Calculated properties

We ran DFT-r2SCAN on Hf3TiO8 in P-4m2, #115 and found that its mean electron mass is 1.42 m_e.